PdS2 (space group P2/m), no spin by r2SCAN+rVV10 => calculated density 4.69 g/cm³, E$_{coh}$ per atom 3.79 eV per atom [measured: PdS2 (orthorhombic, Pbca): density = 4.71 g/cm³]
Mn$_{3}$Nb$_{2}$O$_{10}$ (space group P4$_{2}$/mnm) by r2SCAN+U => calculated density 5.26 g/cm³, density of states at the Fermi energy 0.025 per eV per atom